At the r2SCAN+U+rVV10 shifted to the HSE06 gap level, orthorhombic CoMoPoO₆ in P2₁2₁2 shows a refractive index na at 589 nm of 2.39, a real part of the refractive index for E ∥ b at 589 nm of 2.44 and a real part of the refractive index for E ∥ c at 589 nm of 2.30.

At the r2SCAN shifted to the HSE06 gap level, Sr5Si2N6 in C2/c shows a RI (λ = 589 nm, ⊥ ab plane) of 2.24, a refractive index na at 589 nm of 2.29 and a real part of the refractive index for E ∥ b at 589 nm of 2.31.

According to r2SCAN shifted to the HSE06 gap, tetragonal Cs₃MnH₅ in I4/mcm has an ordinary index no at 589 nm (E ⊥ c) of 1.77 and a real part of the refractive index for E ∥ c at 589 nm of 1.79.

At the r2SCAN+rVV10 shifted to the HSE06 gap level, defect chalcopyrite HgGa2Se4 in I-4 shows an ordinary index no at 589 nm (E ⊥ c) of 3.10 and a real part of the refractive index for E ∥ c at 589 nm of 3.07.

At the r2SCAN+rVV10 shifted to the HSE06 gap level, trigonal CsHgAsCl₆ in P312 shows an ordinary index no at 589 nm (E ⊥ c) of 1.97 and a real part of the refractive index for E ∥ c at 589 nm of 1.94.

At the r2SCAN+rVV10 shifted to the HSE06 gap level, monoclinic NaTl₃Ce₂Se₆ in C2/m shows a 589 nm refractive index along an indicatrix axis inclined at 5° to a of 3.78, a real part of the refractive index for E ∥ b at 589 nm of 3.89 and a 589 nm index of refraction with vibration direction nearly normal to (001) of 3.99.

According to r2SCAN+U shifted to the HSE06 gap, monoclinic Na₂PbNiO₄ in P2/m has a 589 nm index of refraction with vibration direction nearly normal to (001) of 1.98, a real part of the refractive index for E ∥ b at 589 nm of 2.09 and a 589 nm refractive index along an indicatrix axis inclined at 8° to a of 2.19.

At the r2SCAN shifted to the HSE06 gap level, SrIrTeO6 in P312 shows an ordinary index no at 589 nm (E ⊥ c) of 2.08 and a real part of the refractive index for E ∥ c at 589 nm of 2.07.

At the r2SCAN shifted to the HSE06 gap+SOC level, BiCuW2O8 in P-1 shows a principal refractive index at 589 nm (axis inclined 15° to c) of 2.39, a 589 nm refractive index along an indicatrix axis inclined at 11° to a of 2.79 and a n(589 nm, E nearly ⊥ ac) of 3.02.

At the r2SCAN+rVV10 shifted to the HSE06 gap level, alpha-Tl2TeO3 in Pban shows a refractive index na at 589 nm of 2.48, a real part of the refractive index for E ∥ b at 589 nm of 2.50 and a real part of the refractive index for E ∥ c at 589 nm of 2.51.

At the r2SCAN shifted to the HSE06 gap level, RaLaCuO2(BO3) in P4bm shows an ordinary index no at 589 nm (E ⊥ c) of 2.29 and a real part of the refractive index for E ∥ c at 589 nm of 1.90.

At the r2SCAN shifted to the HSE06 gap level, orthorhombic RbCuInF₆ in Imma shows a refractive index na at 589 nm of 1.46, a real part of the refractive index for E ∥ b at 589 nm of 1.41 and a real part of the refractive index for E ∥ c at 589 nm of 1.41.

According to r2SCAN shifted to the HSE06 gap, Sr2LaPaN4 in P2/m has an index of refraction at 589 nm approximately perpendicular to the bc-plane of 2.73, a real part of the refractive index for E ∥ b at 589 nm of 2.94 and a principal refractive index at 589 nm (axis inclined 8° to c) of 2.97.

According to r2SCAN+rVV10 shifted to the HSE06 gap, rhombohedral LiIn₂PuBr₆ in R3̄ has an ordinary index no at 589 nm (E ⊥ c) of 2.03 and a real part of the refractive index for E ∥ c at 589 nm of 1.97.

According to r2SCAN+U shifted to the HSE06 gap, orthorhombic dicobalt titanate in Imma has a refractive index na at 589 nm of 2.24, a real part of the refractive index for E ∥ b at 589 nm of 2.33 and a real part of the refractive index for E ∥ c at 589 nm of 2.41.

In experiments on BiAsO4 (P21/c), the refractive index is 2.2 (rooseveltite, at 589 nm). According to r2SCAN shifted to the HSE06 gap+SOC, monazite-type bismuth orthoarsenate has a real part of the refractive index for E ∥ b at 589 nm of 2.17, a RI (λ = 589 nm, ⊥ ab plane) of 2.19 and a refractive index na at 589 nm of 2.23.

At the r2SCAN+rVV10 shifted to the HSE06 gap level, orthorhombic FrCeCuS₃ in Cmcm shows a refractive index na at 589 nm of 3.32, a real part of the refractive index for E ∥ b at 589 nm of 2.42 and a real part of the refractive index for E ∥ c at 589 nm of 3.45.

According to r2SCAN+U+rVV10 shifted to the HSE06 gap, monoclinic CrUI₆ in C2/m has a real part of the refractive index for E ∥ c at 589 nm of 1.40, a n(589 nm) for E ⊥ bc of 2.24 and a real part of the refractive index for E ∥ b at 589 nm of 2.28.

At the r2SCAN+rVV10 shifted to the HSE06 gap level, monoclinic CuTaF₆ in C2/m shows a real part of the refractive index for E ∥ b at 589 nm of 1.61, a principal refractive index at 589 nm (axis inclined 46° to c) of 1.73 and a 589 nm refractive index along an indicatrix axis inclined at 41° to a of 1.84.

According to r2SCAN+rVV10 shifted to the HSE06 gap, PbFCl-type calcium fluoride bromide in P4/nmm has an ordinary index no at 589 nm (E ⊥ c) of 1.81 and a real part of the refractive index for E ∥ c at 589 nm of 1.75.

At the r2SCAN shifted to the HSE06 gap level, rhombohedral Ba₂Be₂PuO₆ in R3̄m shows an ordinary index no at 589 nm (E ⊥ c) of 1.91 and a real part of the refractive index for E ∥ c at 589 nm of 1.96.

At the r2SCAN+rVV10 shifted to the HSE06 gap level, triclinic SbCl₂F₅ in P1̄ shows a 589 nm refractive index along an indicatrix axis inclined at 22° to a of 1.46, a refractive index at 589 nm in a direction 21° from the b axis of 1.49 and a principal refractive index at 589 nm (axis inclined 24° to c) of 1.66.

According to r2SCAN+rVV10 shifted to the HSE06 gap, Cs2CePmSe4 in P2/m has a RI (λ = 589 nm, ⊥ ab plane) of 2.11, a real part of the refractive index for E ∥ b at 589 nm of 2.20 and a refractive index na at 589 nm of 2.20.

At the r2SCAN shifted to the HSE06 gap+SOC level, rhombohedral BaPo(BO₃)₂ in R3̄ shows an ordinary index no at 589 nm (E ⊥ c) of 2.06 and a real part of the refractive index for E ∥ c at 589 nm of 1.93.

At the r2SCAN+rVV10 shifted to the HSE06 gap level, monoclinic K₂ScPuTe₄ in P2/m shows a RI (λ = 589 nm, ⊥ ab plane) of 2.57, a real part of the refractive index for E ∥ b at 589 nm of 2.88 and a refractive index na at 589 nm of 3.08.

At the r2SCAN shifted to the HSE06 gap level, orthorhombic BaPr₂Ti₃O₁₀ in Cmcm shows a refractive index na at 589 nm of 2.20, a real part of the refractive index for E ∥ b at 589 nm of 2.23 and a real part of the refractive index for E ∥ c at 589 nm of 2.22.

At the r2SCAN shifted to the HSE06 gap level, M'-lutetium orthotantalate shows a principal refractive index at 589 nm (axis inclined 14° to c) of 2.06, a real part of the refractive index for E ∥ b at 589 nm of 2.07 and a 589 nm refractive index along an indicatrix axis inclined at 20° to a of 2.17.

According to r2SCAN+rVV10 shifted to the HSE06 gap, monoclinic C₃₂H₃₂N₂O₃ in C2 has a principal refractive index at 589 nm (axis inclined 18° to c) of 1.80, a real part of the refractive index for E ∥ b at 589 nm of 1.87 and a 589 nm refractive index along an indicatrix axis inclined at 13° to a of 1.90.

At the r2SCAN+rVV10 shifted to the HSE06 gap level, monoclinic RbKRuBr₆ in C2 shows a 589 nm index of refraction with vibration direction nearly normal to (001) of 2.08, a 589 nm refractive index along an indicatrix axis inclined at 4° to a of 2.31 and a real part of the refractive index for E ∥ b at 589 nm of 2.41.

According to r2SCAN+rVV10 shifted to the HSE06 gap, tetragonal ordered Cs₀.₅K₀.₅TlCl₄ in I4̄ has an ordinary index no at 589 nm (E ⊥ c) of 1.81 and a real part of the refractive index for E ∥ c at 589 nm of 1.79.

At the r2SCAN shifted to the HSE06 gap level, SrBiPuO6 in P-31c shows an ordinary index no at 589 nm (E ⊥ c) of 2.58 and a real part of the refractive index for E ∥ c at 589 nm of 2.15.

According to r2SCAN shifted to the HSE06 gap+SOC, tetragonal K₂(N₃)I in P4/mbm has an ordinary index no at 589 nm (E ⊥ c) of 1.89 and a real part of the refractive index for E ∥ c at 589 nm of 1.65.